## Ca2Sn3O8 [C2/m]
a search for hops corrected in HSE06 (with a learned potential, which alone relaxed some or all structures) results
remark: here with no correction for the supercell's size
HSE06 diffusion barrier for interstitial copper along the most favourable path: 0.564 eV

## stibnite-type bismuth(III) sulfide, Cl_{i} center
the study of a defect in DD-RSH-CAM (with r2SCAN+rVV10's lattice and size correction) results
DD-RSH-CAM donor ionization energy: 0.50 eV
DD-RSH-CAM acceptor transition level of the defect relative to the valence band maximum: 1.52 eV
DD-RSH-CAM energy separation between the deepest defect level and the nearer of the VBM and CBM: 0.91 eV